Ca₃W₂N₆, (101)-oriented slab, thickness ≈ 8 Å, indices referred to the ordered cell by HISS (remark: doubtful: this k-mesh is coarse for a metal) => E_vac − E_CBM 3.02 eV